Calculated properties

PBEsol run on Si(110) surface with all other sites capped by H, band of the Si-H stretch of SiH bonded to three Si (one mode per cell) at the reacting site after the step SiH2Cl2(g) → SiHCl2* + H* (at two bonded surface atoms (bare Ge and bare Ge)), slab model with a cell area of 1.3 nm² (remark: not checked against measurements; the product may have lower forms; rough, from few k-points) finished: sum of the two in-plane components of the infrared intensity per cell = 3.0 km/mol